First-principles data

* SiI3N(C(CH3)(NCH3))(CH3) adsorbed on Ni/Si-terminated NiSi(111): rev-vdW-DF2 (remark: a lower, chelated state may have been missed; some starts fell apart, so it may be short-lived) minimum bond length from adsorbed-species nitrogen to surface silicon 1.77 Å, minimum bond length from adsorbed-species carbon to surface silicon 2.08 Å, minimum bond length from adsorbed-species iodine to surface silicon 3.03 Å, longest C–N bond in the adsorbed species 1.52 Å, intramolecular C–C bond length of the adsorbed species 1.53 Å, adsorbate N–Si bond length 1.72 Å
* NH₂ adsorbed on F-terminated Si(100)-(2×1) with one F per dimer atom, 0.85 intact molecules per nm²: r2SCAN+rVV10 (remark: at best metastable, as a reacted form is lower in r2SCAN+rVV10; a bond of the surface opens) min. d(N–Si), adsorbate N to surface Si 1.70 Å, largest change in nitrogen-hydrogen bond length on adsorption -0.017 Å
* SiH3(NEt2) adsorbed on bare CoSi2(111), ending in a Si-Co-Si trilayer, coverage 0.91 per nm², intact: rev-vdW-DF2 (remark: at best metastable, as a reacted form is lower in r2SCAN+rVV10) min. d(N–Si), adsorbate N to surface Si 2.11 Å
* CH₂N on MnP-type RhSi(011), Si-terminated, in the b < a < c axis setting: rev-vdW-DF2 minimum bond length from adsorbed-species nitrogen to surface silicon 1.73 Å, longest C–H bond in the adsorbed species 1.11 Å, adsorbate C–N bond length 1.27 Å
* SiCl₂N(CH₃)₂ surface species on a Mo₃Si(110) slab with silicon termination: rev-vdW-DF2 minimum bond length from adsorbed-species nitrogen to surface silicon 1.98 Å, minimum bond length from adsorbed-species silicon to surface molybdenum 2.48 Å, shortest bond from adsorbate Si to surface Si 2.64 Å, minimum bond length from adsorbed-species chlorine to surface molybdenum 2.72 Å, longest C–N bond in the adsorbed species 1.49 Å, adsorbate N–Si bond length 1.91 Å
* atomic N adsorbed on α-cristobalite SiO2(101) with 4.9 single silanols per nm², coverage 0.61 per nm²: r2SCAN+rVV10 (remark: at best metastable, as a reacted form is lower in r2SCAN+rVV10; a bond of the surface opens) min. d(N–Si), adsorbate N to surface Si 1.76 Å, min. d(N–O), adsorbate N to surface O 1.39 Å
* NH adsorbed on the silicon-terminated (112) face of tetragonal MoSi₂ already carrying 16.9 silicon adatoms per square nanometer, cell cross-section 1.24 nm^2: rev-vdW-DF2 (remark: the surface itself rearranges; the layer rearranges into a lower form than its reference) minimum bond length from adsorbed-species nitrogen to surface silicon 1.77 Å, adsorbate N–H bond length 1.02 Å
* Si-terminated TiSi(210) (lattice constants b < c < a) with adsorbed CH₃N: rev-vdW-DF2 minimum bond length from adsorbed-species nitrogen to surface silicon 1.79 Å, minimum bond length from adsorbed-species nitrogen to surface titanium 2.05 Å, adsorbate C–H bond length 1.10 Å, adsorbate C–N bond length 1.47 Å